Compound; Symmetry; Case; Method; Remark; Result; measured
MoCoNiSi6; Imm2; -; GGA-PBEsol; -; DOS within ~0.2 eV of EF 0.275 states/eV per atom; -
Mg2GeZnS4; P4mm; [100], [001] shear strain component = +4.5%; LDA; doubtful: the cells may differ in a second way, such as a distortion that only some of them made, so their differences needn't come from the stated change; DOS within ~0.2 eV of EF 0.042 states/eV per atom; -
Sr2TiNbO6; P4/mmm; cell parameters taken from Sr2ZrNbO6; GGA-PBE; doubtful: the k-mesh, or the interpolation on it, may be too coarse; DOS within ~0.2 eV of EF 0.243 states/eV per atom; -
LaHF; F-43m; 12 GPa; LDA; -; "DOS within ~0.2 eV of EF 0.343 states/eV per atom; mean Fermi speed 5.308 10⁵ m/s"; -
MnCoAlSi; F-43m; uniaxially strained by +1.5% along [111], zero transverse strain; r²SCAN; doubtful; DOS within ~0.2 eV of EF 0.624 states/eV per atom; -
GeSi2C2Sn; Imm2; at 3 GPa; r²SCAN; -; DOS within ~0.2 eV of EF 0.236 states/eV per atom; -
tetrataenite (NiFe); -; +0.5% axial strain in the [100] direction; LDA; -; "DOS within ~0.2 eV of EF 0.734 states/eV per atom; mean Fermi speed 4.010 10⁵ m/s; spin polarization near the Fermi level -6.54 %; highest spin magnetic moment among all atomic sites 2.348 μB; total energy per atom referenced to zero strain 0.233 meV atom⁻¹; uniaxial stress (tension positive) 1.651 GPa"; unstrained Fe0.5Ni0.5 (alloy, Fm-3m): ordered moment = 2.6 μB (for Fe, neutron diffraction and magnetometry)
VO; Pm-3m; -; r2SCAN+rVV10; -; DOS within ~0.2 eV of EF 0.549 states/eV per atom; -